Computed values

1. Ge5Si3 (P3m1), -1.2% uniaxial strain along [0001]: HSE06 calculated energy gap 0.89 eV